Simulation summary

When an In atom (neighbours O at 2.05, 2.09, 2.13 and 2.29 Å; nearest metal Zn at 3.07 Å; 3.71 Å from the defect) with the most spin in its sphere at an O vacancy holding one H (charge 0; as H on metal; the missing O was bonded to 1 In, 1 Ga and 1 Zn; nearest metals Zn at 1.9 Å, In at 2.3 Å, Ga at 3.2 Å, In at 3.7 Å and In at 3.8 Å) in low-density non-crystalline InGaZnO₄ (mass density 5.24 g/cm³) is calculated with r²SCAN (remark: a learned potential made the glass; it may ionize in a larger cell; this form is never the stable one in HSE06), the s-channel spin population in the atom's projector augmented-wave sphere is 0.093 electrons, the l = 1 projected spin population in the atom's PAW augmentation sphere is 0.026 electrons and the d contribution to the atomic spin moment inside the PAW sphere is -0.001 electrons.